First-principles data

DFT-r2SCAN run on Sn3GeSi2N8 [Pm], at 2 GPa (remark: doubtful) finished: harmonic mean of the directional hole effective masses = 1.602 mₑ